Compound, Space group, Theory, Remark, Result
Zr3Cu4Ge4, No. 71, r²SCAN, -, calculated band-gap energy 0.00 eV
PdSeI2, P-1, optB86b-vdW, the crystal is unstable, energy required to liberate iodine as a solid -0.159 eV per I atom
La5Rh15B4, No. 123, r²SCAN, -, bulk elastic modulus 170 GPa
Y4Al2O9, P21/c, HSE, -, calculated band-gap energy 6.03 eV
Fe2SiO4, Pnma, r2SCAN+U, -, net magnetic moment μ 0.00 Bohr magnetons per atom
YAlCO, No. 166, AFQMC on the volume (against r2SCAN), -, volume correction ΔV/V from AFQMC 0.2 %
LiSrGe2, No. 62, r²SCAN, -, modulus of rigidity 32 GPa; elastic modulus 76 GPa
Ag2CdSiS4, No. 7, r2SCAN+rVV10, -, density ρ 4.58 g/cm^3; energy above the convex hull of competing phases -10 meV atom⁻¹; cohesive energy per atom 3.66 eV/atom